Simulation summary

r2SCAN run on Hf10C6As5 (P-6m2) finished: ρ = 11.41 g/cc, E_compound − E_competing phases = 70 meV atom⁻¹, cohesive energy per atom = 6.89 eV/atom, DOS at E_F = 0.38 per eV per atom
r2SCAN run on W2Pd (C2/m) finished: ρ = 16.83 g/cc, E_compound − E_competing phases = 65 meV atom⁻¹, cohesive energy per atom = 6.65 eV/atom, DOS at E_F = 0.58 per eV per atom